Calculated properties

Calculations on LiMoOsAl in F-43m, No. 216 ((001) in-plane biaxial strain of +2.4%, no out-of-plane cell relaxation) with HSE06 (remark: without LO-TO splitting) yield a highest optical phonon frequency at Γ of 460 cm-1. Calculations on Zn2Pb3Te5 in I-4m2, No. 119 with HSE06 yield a computed minimum direct band gap of 1.142 eV. With PBEsol, we obtain for Ca6SeTe5 in C2/m, No. 12 a Debye characteristic temperature from elastic data of 261.3 K. Calculations on CsRb2Ir3S6 in Cm, No. 8 (-2% equibiaxial strain in (001)) with HSE06 yield a computed minimum direct band gap of 2.450 eV, a strain energy per atom of 11.09 meV per atom and an avg. in-plane stress (+ = tension) of -4.202 GPa.